C15 CaNi2 (Fd-3m) by r²SCAN => number of 3d electrons per nickel atom in filled states 9.0, Ni 3d-band center vs. E$_{F}$ (occupied states) -1.71 eV
CsTe$_{2}$O$_{6}$ (R$\bar{3}$m, No. 166) by r2SCAN with spin–orbit coupling => VB spin splitting 0.00 meV, valence-band spin-splitting strength α$_{v}$ 0.00 eV Å, magnitude of the conduction-band spin splitting 0.00 meV, SOC-induced spin-splitting parameter α (conduction band) 0.00 eV Å